Computed values

[r2SCAN+U] NaVO(AsO4) (P21/c): 11 component of the elastic stiffness tensor in Voigt notation = 132 GPa, 12 component of the elastic stiffness tensor in Voigt notation = 54.9 GPa, 13 component of the elastic stiffness tensor in Voigt notation = 50.5 GPa, 22 component of the elastic stiffness tensor in Voigt notation = 214 GPa, 23 component of the elastic stiffness tensor in Voigt notation = 59.0 GPa, 33 component of the elastic stiffness tensor in Voigt notation = 156 GPa
[DFT-r2SCAN] ThRuAl (Pnma): ω_p = 3.33 eV, RMS Fermi velocity = 4.27 ×10⁵ m/s, interconnect figure of merit ρλ = 20.1 ×10⁻¹⁶ Ω m², ω_p,min = 2.05 eV, maximum plasma frequency = 3.88 eV, resistivity–mean free path product along the best axis = 15.1 ×10⁻¹⁶ Ω m²